At the r²SCAN+rVV10 level, a surface Mo atom (bonded to 2 O and 10 Mo, and to Cl of the adsorbate; 1.1 Å below the adsorbate-free surface's top heavy atom; one of 2 alike) beside reacted TaCl5 (split into Cl4Ta (on Mo and O) and Cl (on Mo)) on Mo(110) slab with a p(2×1) array of O adatoms in threefold-coordinated hollows (½ monolayer) (coverage 0.89 per nm²) (remark: other products may be lower) shows a Mo-O bond length (min) of 2.03 Å, a longest Mo-O bond distance of 2.07 Å, a shortest Mo-Mo bond distance of 2.58 Å, a longest Mo-Mo bond distance of 3.19 Å and a Mo–Cl bond length to the adsorbate of 2.87 Å.